Calculated properties

Crystal & Space group & Theory & Result \\
\hline
Ir$_2$CaP & I4$_1$/amd, #141 & r2SCAN & d$_{NN}$(Ir–P) 2.23 angstrom; d$_{NN}$(Ca–Ir) 2.99 angstrom \\
GaSc$_4$AsTe$_2$ & P2/m, #10 & r2SCAN & d$_{NN}$(Sc–Ga) 2.71 angstrom; d$_{NN}$(Sc–As) 2.73 angstrom; d$_{NN}$(Sc–Te) 2.97 angstrom \\